DD-r²SCAN predicts that the B_C–V_C center in diamond (carbon) (spin-polarized, total moment 2 μB at charge state -1 and 1 μB at charge state -2) (remark: the pair isn't bound at some charges; such values missed their lab check) has a Franck–Condon energy EFC in final charge state -1, from the ground-state geometry of initial charge state -2 of 0.19 eV, a HR factor, q = -1, starting at the q = -2 geometry of 2.7, an effective phonon energy at charge -1, -1/-2 configuration coordinate of 68 meV, a Franck–Condon energy EFC in final charge state -2, from the ground-state geometry of initial charge state -1 of 0.17 eV, a HR factor, q = -2, starting at the q = -1 geometry of 2.6 and an effective phonon energy at charge -2, -1/-2 configuration coordinate of 65 meV.
r²SCAN with semicore states gives a Ga atom (bonded to 4 O at 1.84 to 1.95 Å) in amorphous Ga-Zn oxide (Ga:Zn = 2:1) (defect-free, quenched sample 8) (remark: such values missed their lab check; a learned potential made the glass) a ⁷¹Ga quadrupolar coupling constant C_Q of 16.8 MHz.
ωB97M-V/C-PCM//B3LYP-D4 predicts that the cleavage of the Si–Ge bond by aqueous F⁻ in the SiH2(GeH3)-GeH3 cluster model of SiGe (extra explicit waters: 2, etchant: 1 M, mechanism: associative) (remark: this method missed its lab check; ωB97M-V's barriers for Ge and SiGe are far above those from measured etch rates) has a Gibbs free energy barrier at 25 °C (largest rise from the reactants or any preceding minimum) of 54.8 kJ mol⁻¹ and a log10 of the Eyring rate constant per bond (s⁻¹) at 25 °C and 1 M etchant of 3.2.
HSE06 at r²SCAN's lattice gives P on Si's site next to interstitial O in 4H-SiC (P63mc) (4H polytype, charge -1, Cs symmetry) a P–O bond length at the defect of 1.775 Å.